Calculated properties

crystal & space group & case & functional & remark & result \\
\hline
insertion RhH(CO)$_4$(g) + GeH$_2$(g) → Rh(GeH$_3$)(CO)$_4$(g) & - & - & transition-state theory with Eckart tunneling on CCSD(T)//ωB97X-D3(BJ) & the same calculation in ωB97M-V missed its lab check on rates; a lower saddle may exist; overstated, as the saddle lies below the reactants; may be far slower at low pressure; its basis overbinds saddles with such heavy atoms, so the barrier is probably too low & log10 of the rate constant in cm³ molecule⁻¹ s⁻¹ (100 °C, high-pressure limit) -9.5; log10 of the rate constant in cm³ molecule⁻¹ s⁻¹ (200 °C, high-pressure limit) -9.5; log10 of the rate constant in cm³ molecule⁻¹ s⁻¹ (300 °C, high-pressure limit) -9.7; log10 of the rate constant in cm³ molecule⁻¹ s⁻¹ (400 °C, high-pressure limit) -10.1 \\
C_O-H complex near the a-HfO$_2$/a-InGaZn$_4$O$_7$ interface & - & 0.2 Å deep in a-HfO$_2$, measured from interface 1 & HSE06 & one site in one model; its depth differs with its charge & net spin moment (charge state -1) 0.00 μB \\
HfZrO4 & Pc & N on O's site next to Y on Zr's site, polar orthorhombic phase, Hf and Zr in alternate (001) planes, charge +3, spin 1/2, on the O site with 1 Hf and 2 Zr at a mean 2.11 Å, about C1 symmetry, nucleus: Y with 7 O at 2.09 to 2.77 Å and 1 N at 2.35 Å, part of the defect, 2.35 Å from the atom with the most spin & DD-PBE0 on HSE06 geometries & - & net spin on the atom (in its Voronoi cell) 0.020 electrons \\
clean Ge(001)-2×1 & - & reaction B(CH3)3(g) → B(CH3)2* + CH3* (dissociative adsorption; the two halves go to the two atoms of one dimer) at whichever two nearby dimer atoms give the lowest path (bare Ge and bare Ge), 2.56 nm² cell & RPBE//r²SCAN+rVV10 & not checked against measurements & adsorption energy before reaction (negative if bound) 0.25 eV; reaction energy (from the separated reactants to the product) -0.29 eV \\